## F₆NS₂Sb (311) surface [C2/m]
r²SCAN+rVV10 results
surface formation energy: 0.22 J/m^2

## La₂Sb₄Zn [P4̄m2]
r2SCAN results
B0: 60 GPa

## NbSeTa [P4/nmm]
the Boltzmann equation for a metal (on r²SCAN's electron-phonon coupling, with PBEsol's spin-orbit correction) results
electron MFP at room temperature (r²SCAN, incl. SOC correction if any): 3.1 nm
phonon contribution to the electrical resistivity at room temperature at the r2SCAN level, with any spin-orbit coupling (SOC) correction included: 104.52 μΩ cm
r2SCAN square-wire resistivity ρ (w = 8 nm, T = 300 K, any SOC correction included): 109.6 μΩ cm
Drude momentum relaxation time of electrons at room temperature in r2SCAN, with any spin-orbit coupling correction included: 5.6 fs
electrical resistivity anisotropy ratio (max/min): 3.36
minimum eigenvalue of the electron-phonon resistivity tensor ρe-ph at room temperature: 80.06 μΩ cm

## Ca₇O₂Sb₃ [Cmmm]
r2SCAN results
middle principal plasma frequency normalised by the highest: 0.92
solar absorptance of a flat surface: 71 %
plasmonic figure of merit −ε′/ε″ at 1550 nm: 0.36
R(1550 nm): 51 %
1550 nm reflectivity contrast between light polarizations: 23 points

## tritin tetroxide (Sn₃O₄) [P2₁/c]
r²SCAN+rVV10 results
volume: 16.1 A^3/atom

## Sr4Al6O12Se [I-43m], (110) surface
r²SCAN+rVV10 results
surface formation energy: 1.42 J/m^2

## BaIn₄Ir [Pmma]
r2SCAN results
B0: 55 GPa

## Mg₃O₆W [R3̄]
r2SCAN results
computed energy band gap: 3.76 eV